Task: estimate the rev-vdW-DF2 result for an interstitial W atom inside a free-standing 2H-WS$_2$ monolayer at +2% biaxial strain (remark: the same atoms are lower as another defect; not checked against measurements).
Answer: E$_{form}$ (neutral, bcc W reference) 4.87 eV, energy of formation when neutral, tungsten-rich environment 4.87 eV and energy of formation when neutral, sulfur-rich environment 7.32 eV

Q: What does hybrid DFT (HSE06) give for substitutional Ti on the N site (Ti_N) in freestanding monolayer h-BN (remark: the same atoms are lower as another defect; depends on the cell's size; a lower bound, as the guest's own compounds aren't counted; not checked against measurements)?
A: The E$_f$(q = 0), B-rich, μ_Ti = μ(hcp Ti) is 6.95 eV and the E$_f$(q = 0), N-rich, μ_Ti = μ(hcp Ti) is 9.62 eV.

Q: What does hybrid DFT (HSE06) give for Ta on Mo's site beside O on S's site in free-standing monolayer 2H-MoS2 (remark: a lower bound, as the guest's own compounds aren't counted; not checked against measurements)?
A: The neutral defect formation energy under Mo-rich conditions (Ta referenced to bcc Ta, O to O$_2$ gas) is -3.19 eV and the neutral defect formation energy under S-rich conditions (Ta referenced to bcc Ta, O to O$_2$ gas) is -4.65 eV.

Q: What does rev-vdW-DF2 give for La on W's site in free-standing monolayer 2H-WSe2 (remark: a lower bound, as the guest's own compounds aren't counted; not checked against measurements)?
A: The formation energy when neutral (W-rich, with La from double-hcp La) is 1.15 eV and the formation energy when neutral (Se-rich, with La from double-hcp La) is -0.33 eV.